Simulation summary

trigonal TaNbC (P3m1, no. 156) / MACE-MPA-0 (machine-learned potential) / min. optical phonon freq. at Γ (imag. as negative) 133.2 cm-1
monoclinic Hf2ZrS4Se2 (C2/m, no. 12) / PET-OMAD-S+D3(BJ) (machine-learned potential) / min. optical phonon freq. at Γ (imag. as negative) 60.19 cm-1
Ru2PAs (Pmn21) / DFT-PBEsol / min. optical phonon freq. at Γ (imag. as negative) 90.24 cm-1
rhombohedral MgSnAs2 (R3m, no. 160) / RPBE / min. optical phonon freq. at Γ (imag. as negative) 48.05 cm-1
ReCoSi2 (P21) / MACE-MPA-0 (machine-learned potential) / min. optical phonon freq. at Γ (imag. as negative) 116.2 cm-1
CaZrGa2Pb2 (Amm2) / PET-MAD-S 1.6 (machine-learned potential) / min. optical phonon freq. at Γ (imag. as negative) 37.15 cm-1
trigonal HgZnSeTe (P3m1, no. 156) / SevenNet-l3i5 (machine-learned potential) / min. optical phonon freq. at Γ (imag. as negative) 28.96 cm-1
hexagonal HfZr3 (P-6m2, no. 187) / DFT-PBEsol / min. optical phonon freq. at Γ (imag. as negative) 45.53 cm-1
trigonal CoPdNi (P3m1, no. 156) / DFT-PBEsol / min. optical phonon freq. at Γ (imag. as negative) 96.28 cm-1
Li2NbBiO6 (R-3) / MACE-MPA-0 (machine-learned potential) / min. optical phonon freq. at Γ (imag. as negative) 118.5 cm-1
InAlPSb (P3m1) / DFT-PBE / min. optical phonon freq. at Γ (imag. as negative) 48.88 cm-1
tetragonal ZrMoTe8 (P422, no. 89) / DFT-PBE / min. optical phonon freq. at Γ (imag. as negative) 57.69 cm-1
monoclinic InGa4PSb4 (Cm, no. 8) / SevenNet-0 (machine-learned potential) / min. optical phonon freq. at Γ (imag. as negative) 40.41 cm-1
hexagonal CeNiAs (P6_3/mmc, no. 194) / DFT-PBEsol / min. optical phonon freq. at Γ (imag. as negative) 34.35 cm-1
rhombohedral ZnGeBr6 (R3, no. 146) / PBE+D3(BJ) / min. optical phonon freq. at Γ (imag. as negative) 59.34 cm-1 / ε∞ (isotropic average) 4.948 / isotropically averaged refractive index n(λ → ∞) 2.224
orthorhombic LaVN2F2 (Imma, no. 74) / PET-MAD-S 1.6 (machine-learned potential) / min. optical phonon freq. at Γ (imag. as negative) 52.77 cm-1
tetragonal Th2Cu (I4/mcm, no. 140) / DFT-PBEsol / min. optical phonon freq. at Γ (imag. as negative) 35.72 cm-1
L10 NiPd / DFT-PBEsol / min. optical phonon freq. at Γ (imag. as negative) 194.7 cm-1
monoclinic W2Mo5 (C2/m, no. 12) / SevenNet-l3i5 (machine-learned potential) / min. optical phonon freq. at Γ (imag. as negative) 71.26 cm-1
Al5P3As2 (Imm2) / PET-MAD-S 1.6 (machine-learned potential) / min. optical phonon freq. at Γ (imag. as negative) 82.99 cm-1
monoclinic HfNb3Ti2C6 (C2/m, no. 12) / PET-OMat-S (machine-learned potential) / min. optical phonon freq. at Γ (imag. as negative) 137.7 cm-1
TiSnSe4 (P2/m) / DFT (LDA) / min. optical phonon freq. at Γ (imag. as negative) 51.88 cm-1
hexagonal HfMoN2 (P-6m2, no. 187) / DFT-PBEsol / min. optical phonon freq. at Γ (imag. as negative) 95.42 cm-1
rhombohedral SnGeSeTe (R3m, no. 160) / DFT-PBEsol / min. optical phonon freq. at Γ (imag. as negative) 68.54 cm-1
orthorhombic WTiO4 (Cmmm, no. 65) / PET-MAD-S 1.6 (machine-learned potential) / min. optical phonon freq. at Γ (imag. as negative) 108.7 cm-1
rhombohedral Y2CoAgBi2 (R3m, no. 160) / DFT-PBEsol / min. optical phonon freq. at Γ (imag. as negative) 75.45 cm-1
orthorhombic Nb2AsP (Imm2, no. 44) / PET-OMAD-S (machine-learned potential) / min. optical phonon freq. at Γ (imag. as negative) 149.9 cm-1
orthorhombic Ta2WMo2 (Fmmm, no. 69) / PET-OMAD-S (machine-learned potential) / min. optical phonon freq. at Γ (imag. as negative) 65.37 cm-1
tetragonal WGeSi (I4mm, no. 107) / optB88-vdW / min. optical phonon freq. at Γ (imag. as negative) 169.0 cm-1
rhombohedral Ga5P3As2 (R3m, no. 160) / MACE-MPA-0 (machine-learned potential) / min. optical phonon freq. at Γ (imag. as negative) 49.34 cm-1
ZrTiGe2Si2 (C2) / PET-MAD-S 1.6 (machine-learned potential) / min. optical phonon freq. at Γ (imag. as negative) 101.2 cm-1
monoclinic SnPtS2Se2 (Pm, no. 6) / PBE+D3(BJ) / min. optical phonon freq. at Γ (imag. as negative) 91.70 cm-1